Computed values

Formula & Space group & System & expt. & Functional & Remark & Result \\
\hline
YSH & #194 & (11-20)-plane biaxial strain: -1% & - & r2SCAN meta-GGA & - & mean atomic volume 15 Å³/atom \\
Cs₃TlF₄ & #160 & - & - & r2SCAN meta-GGA & without LO-TO splitting & highest-frequency Γ mode without LO–TO splitting 215 cm⁻¹ \\
NbZn₂Al & #123 & - & - & MS2 & - & DOS within ~0.2 eV of E_F 0.232 states/eV per atom; average electron speed at the Fermi level 6.793 10⁵ m/s \\
VRuO₄ & #65 & lattice fixed to that of TaRuO₄ & - & PBEsol+SOC & - & net magnetization 0.2 Bohr magnetons per atom \\
V₃AuCu & #107 & - & - & DFT (PBEsol) & - & compression modulus 196 GPa \\
TiAuCuZn & #216 & - & - & PET-OMat-S (machine-learned potential) & - & E_form -0.3 eV atom⁻¹ \\
K₂SrSnS₄ & #121 & - & - & DD-PBE0 & - & calculated minimum vertical band gap 4.145 eV \\
LaAlSn & P-6m2 & - & - & SCAN & - & mean atomic volume 27 Å³/atom \\
Sc₄As₃N & #221 & - & - & revTPSS & doubtful: it includes the strain energy of another functional's geometry & excess enthalpy over a mechanical mixture of Fm-3m ScN and Fm-3m ScAs 348.2 meV per atom \\
ordered In₀.₂Al₀.₈P₀.₈Sb₀.₂ & #160 & - & - & DFT-LDA & - & calculated minimum vertical band gap 0.753 eV \\
BaIr₂Ni & #166 & - & - & DFT (PBEsol) & - & mean atomic volume 22 Å³/atom \\
L12 TiPt3 & Pm-3m & +1% uniaxial strain along [111] & unstrained TiPt3 (L1_2, Pm-3m): a = 3.916 Å & r2SCAN meta-GGA & - & a-axis length 3.927 angstrom; density ρ 17.36 g/cm³; average nearest-neighbor distance ⟨d_NN⟩ 2.765 angstrom; minimum distance from Ti to its nearest neighbors 2.765 angstrom; distance from titanium to the furthest atom in its first coordination sphere 2.789 angstrom; mean strain normal to the load axis -0.251 % \\
CuGe₂Bi₃ & #44 & - & - & PET-MAD-S 1.6 (machine-learned potential) & - & G_Hill 15.40 GPa; Hill Young's modulus E_H 41.55 GPa; ν (Hill average) 0.349; longitudinal wave speed c_L in a polycrystal 2.993 km/s; polycrystalline shear wave velocity 1.441 km/s; θ_D^el 153.2 K \\
ReNbB₂ & #38 & - & - & r2SCAN meta-GGA & - & density ρ 11.80 g/cm³; average nearest-neighbor distance ⟨d_NN⟩ 2.093 angstrom; a-axis length 3.093 angstrom; b 3.200 angstrom; unit cell dimension c 8.551 angstrom; Nb-site bond length averaged over the 6 nearest neighbours 2.356 angstrom \\
CsNaMg2AsP & Imm2 & - & - & DFT (PBEsol) & - & E_form -0.6 eV atom⁻¹ \\
Mg₂LaAgF₈ & #139 & - & - & r2SCAN meta-GGA & - & CBM effective mass 0.60 mₑ \\